Calculated properties

Calculations on a neutral copper-site vacancy (next to 8 Cu and 4 Ni) in tetragonal Ni4Cu3 (space group I4/mmm, tetragonal) (Cu-rich limit, 35-atom supercell) with r2SCAN yield a formation enthalpy of 1.28 eV.
Calculations on neutral tellurium on the bismuth site in trigonal LiGeBiTe3 (space group P3m1, trigonal) (24-atom host supercell, chemical potentials taken from the elemental phases) with BEEF-vdW (remark: doubtful: it includes the strain energy of another functional's geometry) yield a formation enthalpy of 1.38 eV.
Calculations on a neutral manganese-site vacancy in trigonal MnHfAs2 (space group P-3m1, trigonal) (32-atom host supercell, chemical potentials taken from the elemental phases) with PBEsol yield a formation enthalpy of 0.46 eV.
Calculations on a neutral C vacancy (site 2 of 2) in Ge2Si3C3 (space group Amm2) (32-atom cell, from the pure elements) with PBEsol yield a formation enthalpy of 1.01 eV.
With rev-vdW-DF2, we obtain for a neutral palladium-site vacancy in rhombohedral Ti2PdN (space group R-3m, rhombohedral) (28-atom host supercell, chemical potentials taken from the elemental phases) (remark: doubtful: it includes the strain energy of another functional's geometry) a formation enthalpy of 2.86 eV.
With SevenNet-0 (machine-learned potential), we obtain for a neutral platinum-site vacancy (site 2 of 3) in monoclinic Pt5PdSe12 (space group C2/m, monoclinic) (36-atom host supercell, chemical potentials taken from the elemental phases) (remark: doubtful: it includes the strain energy of another functional's geometry) a formation enthalpy of 1.96 eV.
With vdW-DF2, we obtain for a neutral H interstitial in YSc2Zn (space group P4mm) (32-atom cell, from the pure elements) (remark: doubtful: it includes the strain energy of another functional's geometry) a formation enthalpy of -1.16 eV.
With r2SCAN+D4, we obtain for a neutral O vacancy (3-fold site) in BaCu2O3 (space group Cmmm) (36-atom cell, from the pure elements) a formation enthalpy of 2.00 eV.
Calculations on a neutral cadmium-site vacancy (site 2 of 5) in monoclinic Cd5ZnS5Se (space group Cm, monoclinic) (36-atom host supercell, chemical potentials taken from the elemental phases) with HSE06 (remark: doubtful: it includes the strain energy of another functional's geometry) yield a formation enthalpy of 5.21 eV.
With HSE06, we obtain for a neutral Ag vacancy (13-fold site) in Ca2ScAg3 (space group P4/mmm) (24-atom cell, from the pure elements) (remark: doubtful: it includes the strain energy of another functional's geometry) a formation enthalpy of 1.32 eV.
Calculations on neutral vanadium on the hafnium site in tetragonal HfV2Ga4 (space group I4/mmm, tetragonal) (28-atom host supercell, chemical potentials taken from the elemental phases) with MACE-MPA-0 (machine-learned potential) yield a formation enthalpy of 1.36 eV.
With PET-OMat-S (machine-learned potential), we obtain for a neutral copper-site vacancy (site 3 of 5) in monoclinic PtCu5 (space group Cm, monoclinic) (Cu-rich limit, 36-atom supercell) a formation enthalpy of 1.10 eV.
With SevenNet-l3i5 (machine-learned potential), we obtain for neutral aluminum on the manganese site in tetragonal MnPdAl2 (space group P4/mmm, tetragonal) (32-atom host supercell, chemical potentials taken from the elemental phases) a formation enthalpy of 0.05 eV.
With MACE-MPA-0 (machine-learned potential), we obtain for a neutral potassium-site vacancy in tetragonal KTaN2 (space group I-42d, tetragonal) (32-atom host supercell, chemical potentials taken from the elemental phases) a formation enthalpy of 1.90 eV.
Calculations on a neutral barium-site vacancy (13-fold site) in tetragonal Ba2SrMg (space group P4mm, tetragonal) (32-atom host supercell, chemical potentials taken from the elemental phases) with HSE06 (remark: doubtful: it includes the strain energy of another functional's geometry) yield a formation enthalpy of 1.38 eV.
Calculations on a neutral zirconium-site vacancy in tetragonal ZrTi5C6 (space group P4/mmm, tetragonal) (48-atom host supercell, chemical potentials taken from the elemental phases) with SevenNet-0 (machine-learned potential) yield a formation enthalpy of 6.90 eV.
Calculations on a neutral barium-site vacancy in cubic NaBaHgSb (space group F-43m, cubic) (32-atom host supercell, chemical potentials taken from the elemental phases) with MACE-MPA-0+D3(BJ) (machine-learned potential) yield a formation enthalpy of 2.30 eV.
Calculations on a neutral niobium-site vacancy in tetragonal NbVB (space group I4/mmm, tetragonal) (30-atom host supercell, chemical potentials taken from the elemental phases) with AM05 (remark: doubtful: it includes the strain energy of another functional's geometry) yield a formation enthalpy of 6.32 eV.
With HSE06, we obtain for a neutral tellurium-site vacancy (site 3 of 3) in monoclinic Pb6SnSe4Te3 (space group Cm, monoclinic) (42-atom host supercell, chemical potentials taken from the elemental phases) (remark: doubtful: it includes the strain energy of another functional's geometry) a formation enthalpy of 2.15 eV.
Calculations on a neutral P vacancy (next to 4 Ga) in Ga3AlP4 (space group I212121) (32-atom cell, from the pure elements) with r2SCAN yield a formation enthalpy of 3.85 eV.
Calculations on a neutral fluorine interstitial in rhombohedral BaCoSe2O8 (space group R-3, rhombohedral) (36-atom host supercell, chemical potentials taken from the elemental phases) with r2SCAN+rVV10 (remark: doubtful: it includes the strain energy of another functional's geometry) yield a formation enthalpy of -0.45 eV.
Calculations on a neutral tellurium-site vacancy (site 4 of 4) in a sheet of Ga6Te4SeS (60-atom host supercell, chemical potentials taken from the elemental phases) with HSE06 yield a formation enthalpy of 2.36 eV.
With r2SCAN, we obtain for a neutral lithium interstitial in cotunnite-type EuCl2 (Eu-rich limit, 24-atom supercell) a formation enthalpy of 1.40 eV.
Calculations on a neutral gallium-site vacancy in rhombohedral In4Ga3Sb7 (space group R3, rhombohedral) (28-atom host supercell, chemical potentials taken from the elemental phases) with MACE-MPA-0+D3(BJ) (machine-learned potential) yield a formation enthalpy of 1.19 eV.